slab model of the tetragonal HfO₂ (101) surface (P42/nmc, free-standing, 5 cation layers), indexed on a 3.6 × 3.6 × 5.2 Å cell, with 1 HF taken up on each face per 45 Å² cell by r2SCAN+rVV10 (remark: not checked against measurements; sensitive to the arrangement of H; the k-mesh can miss a band edge) → VBM depth below the mean vacuum level of the two faces 7.66 eV, EA (average of both surfaces) 2.71 eV, calculated band gap (counting any surface states) 4.95 eV
a free-standing (010) film of 6 cation layers cut from polar orthorhombic (Pca21) Hf0.5Zr0.5O2, polar axis c, Hf and Zr in alternate planes, 1×2 cell, bare by r2SCAN+rVV10 (remark: not checked against measurements; it may have no barrier to the lower form; only metastable; the k-mesh can miss a band edge) → VBM depth below the mean vacuum level of the two faces 7.39 eV, EA (average of both surfaces) 3.21 eV, calculated band gap (counting any surface states) 4.19 eV